Calculated properties

Calculations on Ir(CH2CHCH)_ads on iridium (111) with RPBE//rev-vdW-DF2 (remark: the same calculation in rev-vdW-DF2 missed its lab check) yield an E_f [reference phases: Ir(s), CH4(g), H2(g)] of 4.49 eV. Calculations on a Zn atom (bonded to 4 O; to 5 O without the defect; 2.22 Å from the defect) at an O vacancy holding one H (charge +1; as H on metal; the missing O was bonded to 1 In and 3 Zn; nearest metals In at 2.0 Å, Zn at 2.1 Å, Zn at 2.2 Å, Zn at 2.7 Å and Zn at 3.2 Å) in amorphous In-Ga-Zn oxide (In:Ga:Zn = 3:1:1) with DFT (r2SCAN) (remark: not checked against measurements; a learned potential made the glass; without the cell's charged background, about 0.2 eV higher per unit of positive charge; with the core hole its sign may differ) yield a Zn 1s XPS binding energy shift (initial-state approximation) referenced to the mean of all Zn sites in the defect-free film of 0.50 eV and a change in the atom's initial-state Zn 1s binding energy on introducing the defect of 0.46 eV. With HISS, we obtain for H interstitial in an amorphous In-Zn mixed oxide (In:Zn = 2:1 by moles of metal) (EF at CBM, ½H2 as reference state, 168-atom structure no. 2) (remark: a learned potential made the glass; not checked against measurements; includes a lasting rearrangement of the glass) a formation energy of a hydroxyl with two nearby trapped electrons at the most stable site in charge state -1 of -0.43 eV. With rev-vdW-DF2, we obtain for AlH(CH3)F_ads → AlH(CH3)_ads + F_ads on aluminum-terminated Al3Ta(110) (remark: this method puts whole depositions too far uphill) an energy of reaction with all species adsorbed separately of 0.65 eV. With DFT (r2SCAN), we obtain for an O vacancy near the interface of SiO2 on Si(001) (model 2) (3.9 Å into the amorphous SiO2 from interface 1, at a site bonded to 2 Si, Fermi level at the VBM of Si, against O2 molecules) (remark: one site in one model; not checked against measurements) a ΔEf, charge state 0 of 5.50 eV. Calculations on the reaction ethanedithiol → C2H5S2* + H* (by S-H scission; ethanedithiol = 1,2-ethanedithiol) on amorphous HfO2 with 6.7×10¹⁴ OH/cm² (supercell area of 1.19 nm²) with r2SCAN+rVV10 (remark: one patch of a glass that a learned potential made) yield a length of the new H-O bond in the product of 1.06 Å and a length of the new S-Hf bond in the product of 2.72 Å. Calculations on a Si atom (bonded to O and 3 C) of intact adsorbed SiMe3(OMe) on bare Ru(0001) slab (adsorbed at an areal density of 0.99/nm²) with RPBE ΔSCF on r2SCAN+rVV10 geometries (remark: its lab check passed, but had no case like this; the hole is probably overscreened in this small cell) yield a Si 2p3/2 core-electron binding energy (CEBE) from EF on a scale anchored to one measured line of 101.28 eV. Calculations on a 5-layer stack of MoS2 in AbA BcB CbC AcA CbC stacking (stacking sequence read from the bottom up, capital letters denote anions) with r2SCAN+rVV10 yield a fixed lattice constant (a = a_monolayer) of 3.171 Å. Calculations on 4H-SiC (space group P6₃mc) in which In replaces 2.78% of the C atoms (1.3×10²¹ cm⁻³) (neutral dopant in a periodic supercell, hexagonal site with 4 Si neighbors, undoped r2SCAN lattice parameters, 3m site symmetry, without SOC) with DFT (r2SCAN) (remark: not checked against measurements; another form is close in energy, and other methods may prefer it) yield a calculated energy gap change due to doping, between the band edges of host character of 0.187 eV. Calculations on a neutral Br atom interacting with a neutral Pt atom in vacuum (most stable electronic state found, E = 0 for the dissociated atoms) with scalar-relativistic ωB97M-V (remark: not checked against measurements) yield a V(r = 0.35 Å) of 9319.3 eV, a V(r = 0.4 Å) of 6411.9 eV, a V(r = 0.45 Å) of 4523.0 eV, a V(r = 0.5 Å) of 3219.7 eV, a V(r = 0.6 Å) of 1694.8 eV and a V(r = 0.7 Å) of 965.1 eV. Calculations on the gas-phase dissociative ionization e⁻ + Ge(NHMe)(NEtMe) → Ge(NHMe)⁺ + NEtMe + 2 e⁻ with PBE0-D3(BJ)//ωB97X-D3(BJ) (remark: not checked against measurements) yield a thermochemical reaction threshold ΔE(0 K) of 9.61 eV. With optB88-vdW//rev-vdW-DF2, we obtain for the reaction N(CH3)2* + NH3* → HN(CH3)2* + NH2* on the N/Ti-terminated TiN(100) surface (remark: the same calculation in rev-vdW-DF2 missed its lab check; a lower minimum lies just before the saddle; the top lies below the separated reactants or products) an activation barrier from reactants adsorbed at infinite separation of -0.10 eV.